Simulation summary

[HSE06 hybrid DFT] orthorhombic Hf₀.₅Zr₀.₅O₂(100)/amorphous SiO₂ stack, Zr atom (bonded to 6 O at 2.04 to 2.30 Å and 1 Si at 2.76 Å; 2.1 Å from the defect's centre; 1.3 Å into the orthorhombic Hf0.5Zr0.5O2 from the interface) at an O vacancy (charge -2; 0.4 Å into the orthorhombic Hf0.5Zr0.5O2 from the interface) in a stack (remark: one small model of the interface; the alloy is an ordered stand-in): IAO partial charge on Zr in the ground state = 1.43 e